r2SCAN predicts that La2ZnPtO6 (C2/m) has an E_above_hull of 12 meV/atom, an atomization energy per atom of 5.65 eV per atom, a density of 8.39 g/cc and a formation energy per atom including spin-orbit coupling of -2.456 eV per atom.
r2SCAN predicts that Ba2BiNbO6 (C2/m) has an E_above_hull of 22 meV/atom, an atomization energy per atom of 5.68 eV per atom, a density of 7.08 g/cc and a formation energy per atom including spin-orbit coupling of -2.645 eV per atom.